DFT results

formula; space group; method; mass per unit volume [g/cc]; average nearest-neighbour interatomic distance [Å]; lattice parameter a [Å]; unit cell dimension b [Å]; lattice parameter c [Å]; mean radius of the first coordination shell around the gallium site [Å]
Ga6S2OSe6; Imm2; HSE; 4.462; 2.214; 11.24; 11.52; 5.587; 2.318